Computed values

| compound | symmetry | system | functional | remark | formation energy E_f [eV] |
|---|---|---|---|---|---|
| Hf4ZnN2 | P21/m | neutral H interstitial, 28-atom cell, from the pure elements | MS-PBEl | doubtful: it includes the strain energy of another functional's geometry | -0.51 |